Simulation summary

Within HSE06 hybrid DFT, an interface-adjacent H interstitial in the SiO2/GaN(1-100) heterostructure (site in a-SiO2 at 3.3 Å from interface no. 1, bound to 1 O in the +1 state and to 1 Si in the -1 state) (remark: one site in one model; this method missed its lab check) is found to have an isotropic H-1 hyperfine coupling constant of the atom with the largest spin density, charge state 0 of 1459.8 MHz.